WC-type TaAs
functional: PBE
lowest optical-branch frequency at the BZ center (negative for an imaginary mode): 237.1 cm-1

In2Cu in Fm-3m, +0.8% uniaxial strain along [001]
functional: PET-OMat-S (machine-learned potential)
lowest optical-branch frequency at the BZ center (negative for an imaginary mode): 107.4 cm-1

SbAgSn2Bi2 in #187
functional: PET-OMat-S (machine-learned potential)
lowest optical-branch frequency at the BZ center (negative for an imaginary mode): -52.01 cm-1

Cd4Se3Te in P3m1
functional: PBEsol
lowest optical-branch frequency at the BZ center (negative for an imaginary mode): 24.02 cm-1

PbSnSSe in Pmm2
functional: PBE
lowest optical-branch frequency at the BZ center (negative for an imaginary mode): 19.61 cm-1

SnSi2Ge3 in #44, -3% uniaxial deformation along [010]
functional: GFN1-xTB (tight binding)
lowest optical-branch frequency at the BZ center (negative for an imaginary mode): 48.85 cm-1

RePtSb in #216
functional: SevenNet-0 (machine-learned potential)
lowest optical-branch frequency at the BZ center (negative for an imaginary mode): 63.36 cm-1

hexagonal-diamond Ge, ε_biax = +1.2% in the (0001) plane
functional: GFN1-xTB (tight binding)
lowest optical-branch frequency at the BZ center (negative for an imaginary mode): 50.11 cm-1

Rb2CaH4 in I4/mmm
functional: rVV10
lowest optical-branch frequency at the BZ center (negative for an imaginary mode): 60.91 cm-1

GaAl3N4 in #156
functional: PBEsol
lowest optical-branch frequency at the BZ center (negative for an imaginary mode): 129.7 cm-1
one-third of the trace of the high-frequency dielectric tensor: 4.837
isotropically averaged refractive index n(λ → ∞): 2.199
refractive index difference n_e − n_o: 0.045

fluorite-type NiSi2, -1% uniaxial deformation along [001]
functional: PBEsol
lowest optical-branch frequency at the BZ center (negative for an imaginary mode): 310.2 cm-1

Ru4Ge3C in #146, +0.5% uniaxial deformation along [0001]
functional: PBE
lowest optical-branch frequency at the BZ center (negative for an imaginary mode): 117.3 cm-1

HfScN2 in P4/nmm
functional: PET-MAD-S 1.6 (machine-learned potential)
lowest optical-branch frequency at the BZ center (negative for an imaginary mode): 110.2 cm-1

MgZnSe2 in #160
functional: PET-MAD-S 1.6 (machine-learned potential)
lowest optical-branch frequency at the BZ center (negative for an imaginary mode): 55.88 cm-1

CaCdCl4 in #10
functional: PBE+D3(BJ)
lowest optical-branch frequency at the BZ center (negative for an imaginary mode): 52.91 cm-1
one-third of the trace of the high-frequency dielectric tensor: 3.126
isotropically averaged refractive index n(λ → ∞): 1.768

CaSnZr2O6 in #123
functional: PBEsol
lowest optical-branch frequency at the BZ center (negative for an imaginary mode): -181.6 cm-1
one-third of the trace of the high-frequency dielectric tensor: 6.058

α-quartz GeO2
functional: PBE
lowest optical-branch frequency at the BZ center (negative for an imaginary mode): 116.2 cm-1

InGaSSe in #156, ε_biax = +2.4% in the (0001) plane
functional: MACE-MPA-0+D3(BJ) (machine-learned potential)
lowest optical-branch frequency at the BZ center (negative for an imaginary mode): 20.53 cm-1

Ta4CN in #149
functional: PET-MAD-S 1.6 (machine-learned potential)
lowest optical-branch frequency at the BZ center (negative for an imaginary mode): 81.34 cm-1

KNaAl2Te4 in #97, -1.5% uniaxial deformation along [001]
functional: PET-OMAD-S (machine-learned potential)
lowest optical-branch frequency at the BZ center (negative for an imaginary mode): 50.40 cm-1

zinc-blende SiGe, +1% uniaxial deformation along [111]
functional: PBEsol
lowest optical-branch frequency at the BZ center (negative for an imaginary mode): 404.2 cm-1

SnGeTe2 in #123, ε_biax = +2% in the (100) plane
functional: PBEsol
lowest optical-branch frequency at the BZ center (negative for an imaginary mode): -100.2 cm-1

WSeTe, 2D sheet, uniaxial strain ε_xx = +0.75%, x ∥ shortest lattice vector
functional: CHGNet 0.3.0 (machine-learned potential)
lowest optical-branch frequency at the BZ center (negative for an imaginary mode): 97.04 cm-1

Ba2ZrTiO6 in #225, ε_biax = +2% in the (001) plane
functional: PBEsol
lowest optical-branch frequency at the BZ center (negative for an imaginary mode): -108.8 cm-1